Calculated properties

Formula; Case; Method; Remark; Result
Bi_Ta in a-Ta75Si25; avg. over sites; r2SCAN; "not checked against measurements; a learned potential made the glass; only 2 sites gave a value; sites were chosen for an easy hop of the host's atom"; vacancy binding energy, E_b, with a neighbouring Ta vacancy (positive if attractive) 0.66 eV
La_Ta in a-Ta4N; avg. over sites; r2SCAN; "not checked against measurements; a learned potential made the glass; only 1 site gave a value; sites were chosen for an easy hop of the host's atom"; "vacancy binding energy, E_b, with a neighbouring Ta vacancy (positive if attractive) -0.07 eV; energy barrier for hopping into an adjacent Ta vacancy 0.05 eV; difference in vacancy-mediated diffusion activation energy from Ta self-diffusion, taken as barrier difference less vacancy binding energy -1.44 eV"